crystal, space group, case, method, remark, result
monoclinic Be1 Ca1 O4 Si1, "Cc, no. 9", -, DFT-r2SCAN, -, electronic contribution to the dielectric constant 2.83; lowest zone-center optical phonon frequency 115 cm⁻¹; max. Gamma-point phonon frequency (incl. LO/TO splitting) 1072 cm⁻¹
chalcopyrite CdGeP₂, -, "bands: hse06, direction: fastest, kelvin: 600, field: 100, length: 50", ensemble Monte Carlo (on r²SCAN's valleys corrected by HSE06), -, "average electron velocity over the first 50 nm at 100 kV/cm and 600 K 0.84 10⁷ cm/s; μe along the field (Monte Carlo, 600 K) 1300 cm²/Vs"
Ge5Te6, R-3m, -, r²SCAN+rVV10, -, cell volume per atom 27 Å3/atom
LiScPt, Cmcm, (010) surface, r²SCAN+rVV10, -, WF 2.9 eV
LaSiO, R-3m, -, DFT-r2SCAN, -, enthalpy of formation -2.3 eV/atom
Lu3BiSb2, P-3m1, spin-orbit: if heavy, "the Boltzmann equation for a metal (r²SCAN, scaled by Ziman's formula, with PBEsol's spin-orbit correction)", -, "ρph(77 K) from Ziman's formula (r2SCAN, with any SOC correction) 5.16 uOhm cm"
CuTeCl5, P-1, -, "AMSET without the carriers' screening of phonons (r²SCAN's bands fitted to HSE06's, with spin-orbit coupling)", -, "electron mobility at 300 K (AMSET) 1 cm²/Vs; maximum n-type power factor at 300 K (AMSET) 1.0 μW/(cm K²); n-type Seebeck coefficient S (10¹⁹ cm⁻³, 300 K, AMSET) -462 μV K⁻¹; zT_max (n-type, 300 K, assumed κ_lat) 0.03; electron drift mobility along the second-best axis at T = 300 K from AMSET 1 cm²/Vs; polar optical phonon scattering rate of electrons in the pure crystal at 300 K 416.3 per ps"
tetragonal Li1 O2 Ti1, "P4̄m2, no. 115", -, DFT-r2SCAN, -, largest atom-resolved magnetic moment 0.50 Bohr magnetons; magnetisation μ0M 0.08 T; unsigned degree of spin polarisation at EF 78 %; energy of the lowest non-ferromagnetic order relative to the ferromagnetic state -32 meV per magnetic atom
Li3Ti4Pt4In3Sn, R3m, -, HSE06 with spin-orbit coupling, -, calculated band gap 1.3 eV
monoclinic Br2 Cl1 I3 Nb1 Tl1, "Cc, no. 9", -, r²SCAN+rVV10, -, magnetization M 0.0 μB per atom
orthorhombic Er4 Ga1 Pt3, "Pmm2, no. 25", -, linear response in r²SCAN, -, electron-phonon coupling constant λ 0.43
tetragonal As2 Mg2 Zn1, "I4₁/acd, no. 142", -, r²SCAN+rVV10, -, shear modulus G 29 GPa; modulus of elasticity in tension 76 GPa
YBe3O3F3, R3, -, DFT-r2SCAN, -, calculated band gap 6.0 eV
marokite-type MgMn₂O₄, -, -, "derived from harmonic phonons (r²SCAN+U, with PBEsol+U's Born charges)", -, r2SCAN+U lattice heat capacity per unit volume at 298 K in the harmonic approximation 3.22 MJ/(m³·K)
monoclinic Er1 O4 Ta1, "P2/c, no. 13", -, DFT-HSE06, 4f levels left out, calculated band gap 5.7 eV
Cu2Ta4O11, C2/c, temperature: 300, "Boltzmann equation in PET-MAD, on a structure that the potential relaxed and DFT didn't", -, "relative weight of the four-phonon channel in the scattering of phonons that carry heat, from MLIP-based Boltzmann transport at 300 K 9.3 %; κ-weighted median phonon MFP (MLIP, BTE, 300 K) 2.3 nm; a-axis lattice thermal conductivity at 300 K (BTE, machine-learned potential) 1.42 W/(m K); lattice thermal conductivity κb at 300 K from BTE calculations with an ML potential 1.48 W/(m K); MLIP-based BTE lattice thermal conductivity along c at 300 K 1.96 W/(m K)"